Computed values

Calculations on SrGa2Sb2O7 (R32) with r2SCAN meta-GGA yield a mean Bader atomic volume of strontium of 18.6 Å^3, a mean Bader atomic volume of gallium of 8.8 Å^3, a mean Bader atomic volume of antimony of 23.5 Å^3 and a mean Bader atomic volume of oxygen of 17.1 Å^3.
With r²SCAN+U, we obtain for rhombohedral iron(III) fluoride a mean Bader atomic volume of iron of 7.2 Å^3 and a mean Bader atomic volume of fluorine of 14.5 Å^3.
Calculations on Mn3B7O13F (R3c, #161) with r²SCAN+U yield a mean Bader atomic volume of manganese of 12.1 Å^3, a mean Bader atomic volume of boron of 1.2 Å^3, a mean Bader atomic volume of oxygen of 12.8 Å^3 and a mean Bader atomic volume of fluorine of 16.9 Å^3.
With r2SCAN meta-GGA, we obtain for Nb2Rh2GaSb (I-42d, #122) a mean Bader atomic volume of niobium of 15.3 Å^3, a mean Bader atomic volume of rhodium of 20.8 Å^3, a mean Bader atomic volume of gallium of 16.6 Å^3 and a mean Bader atomic volume of antimony of 22.8 Å^3.
With r²SCAN+U+rVV10, we obtain for VBrCl (P3m1, #156) a mean Bader atomic volume of vanadium of 11.7 Å^3, a mean Bader atomic volume of bromine of 31.2 Å^3 and a mean Bader atomic volume of chlorine of 27.7 Å^3.
With r2SCAN meta-GGA, we obtain for TiCoNiSi (F-43m, #216) a mean Bader atomic volume of titanium of 8.9 Å^3, a mean Bader atomic volume of cobalt of 12.5 Å^3, a mean Bader atomic volume of nickel of 12.3 Å^3 and a mean Bader atomic volume of silicon of 13.6 Å^3.
Calculations on Ca2Pd6As (C2/m) with r2SCAN meta-GGA yield a mean Bader atomic volume of calcium of 13.0 Å^3, a mean Bader atomic volume of palladium of 19.9 Å^3 and a mean Bader atomic volume of arsenic of 16.6 Å^3.
Calculations on cubic cesium potassium antimonide with r²SCAN+rVV10 yield a mean Bader atomic volume of cesium of 40.2 Å^3, a mean Bader atomic volume of potassium of 23.3 Å^3 and a mean Bader atomic volume of antimony of 69.3 Å^3.
Calculations on Li3Pb2US6 (C2/m, #12) with r2SCAN meta-GGA yield a mean Bader atomic volume of lithium of 4.2 Å^3, a mean Bader atomic volume of lead of 24.1 Å^3, a mean Bader atomic volume of uranium of 18.2 Å^3 and a mean Bader atomic volume of sulfur of 31.9 Å^3.
With r2SCAN meta-GGA, we obtain for La5Au2Zn (I4/mcm) a mean Bader atomic volume of lanthanum of 27.2 Å^3, a mean Bader atomic volume of gold of 33.1 Å^3 and a mean Bader atomic volume of zinc of 33.5 Å^3.
With r2SCAN meta-GGA, we obtain for BaAg2InGe (Imm2, #44) a mean Bader atomic volume of barium of 27.1 Å^3, a mean Bader atomic volume of silver of 24.1 Å^3, a mean Bader atomic volume of indium of 24.2 Å^3 and a mean Bader atomic volume of germanium of 25.1 Å^3.
Calculations on CaPt3Ga6 (P2_1/m, #11) with r2SCAN meta-GGA yield a mean Bader atomic volume of calcium of 14.0 Å^3, a mean Bader atomic volume of platinum of 24.4 Å^3 and a mean Bader atomic volume of gallium of 15.2 Å^3.
Calculations on CaLa2Ni (Cmcm) with r2SCAN meta-GGA yield a mean Bader atomic volume of calcium of 19.3 Å^3, a mean Bader atomic volume of lanthanum of 34.3 Å^3 and a mean Bader atomic volume of nickel of 33.1 Å^3.
Calculations on Y2BiNpO8 (Cmmm) with r2SCAN meta-GGA yield a mean Bader atomic volume of yttrium of 12.6 Å^3, a mean Bader atomic volume of bismuth of 16.2 Å^3, a mean Bader atomic volume of neptunium of 14.3 Å^3 and a mean Bader atomic volume of oxygen of 15.3 Å^3.
Calculations on elpasolite Cs2LiLuCl6 with r²SCAN+rVV10 yield a mean Bader atomic volume of cesium of 35.5 Å^3, a mean Bader atomic volume of lithium of 3.8 Å^3, a mean Bader atomic volume of lutetium of 13.0 Å^3 and a mean Bader atomic volume of chlorine of 31.0 Å^3.
With r2SCAN meta-GGA, we obtain for HfZrNb2Ge2 (I4mm, #107) a mean Bader atomic volume of hafnium of 16.0 Å^3, a mean Bader atomic volume of zirconium of 15.6 Å^3, a mean Bader atomic volume of niobium of 16.5 Å^3 and a mean Bader atomic volume of germanium of 22.9 Å^3.
Calculations on NaGaTeO5 (C2/c) with r2SCAN meta-GGA yield a mean Bader atomic volume of sodium of 8.5 Å^3, a mean Bader atomic volume of gallium of 8.7 Å^3, a mean Bader atomic volume of tellurium of 8.3 Å^3 and a mean Bader atomic volume of oxygen of 14.7 Å^3.
With r2SCAN meta-GGA, we obtain for YScMg6 (P4/mmm) a mean Bader atomic volume of yttrium of 23.2 Å^3, a mean Bader atomic volume of scandium of 19.1 Å^3 and a mean Bader atomic volume of magnesium of 25.1 Å^3.
With r²SCAN+rVV10, we obtain for UO2(NO3)2·6H2O (Cmc21) a mean Bader atomic volume of nitrogen of 5.3 Å^3, a mean Bader atomic volume of hydrogen of 1.7 Å^3, a mean Bader atomic volume of uranium of 14.6 Å^3 and a mean Bader atomic volume of oxygen of 16.4 Å^3.
With r2SCAN meta-GGA, we obtain for Ba2AgIn2 (C2/m, #12) a mean Bader atomic volume of barium of 32.2 Å^3, a mean Bader atomic volume of silver of 30.3 Å^3 and a mean Bader atomic volume of indium of 39.0 Å^3.
With r2SCAN meta-GGA, we obtain for Ti3VNi2 (Pmma, #51) a mean Bader atomic volume of titanium of 11.1 Å^3, a mean Bader atomic volume of vanadium of 16.8 Å^3 and a mean Bader atomic volume of nickel of 17.1 Å^3.
With r2SCAN meta-GGA, we obtain for KBeAs (Pnma, #62) a mean Bader atomic volume of potassium of 22.8 Å^3, a mean Bader atomic volume of beryllium of 3.2 Å^3 and a mean Bader atomic volume of arsenic of 47.4 Å^3.
Calculations on Al2O3 (P21/c) with r2SCAN meta-GGA yield a mean Bader atomic volume of aluminum of 3.4 Å^3 and a mean Bader atomic volume of oxygen of 13.6 Å^3.
Calculations on Li2LaTcN4 (Pmn2_1, #31) with r2SCAN meta-GGA yield a mean Bader atomic volume of lithium of 3.1 Å^3, a mean Bader atomic volume of lanthanum of 19.9 Å^3, a mean Bader atomic volume of technetium of 11.7 Å^3 and a mean Bader atomic volume of nitrogen of 16.4 Å^3.